Calculated properties

| crystal | system | functional | remark | C_Q(⁷¹Ga) [MHz] |
|---|---|---|---|---|
| indium gallium oxide (amorphous, 1 In per 5 Ga) | Ga atom (bonded to 4 O; 3.46 Å from the defect) at an O vacancy holding two H (charge +2; as one H on metal and a hydroxyl; the missing O was bonded to 1 In and 2 Ga; nearest metals Ga at 1.8 Å, Ga at 1.9 Å, In at 2.5 Å, Ga at 3.2 Å and Ga at 3.6 Å) | LAK on r²SCAN geometries | such values missed their lab check; a learned potential made the glass | -14.1 |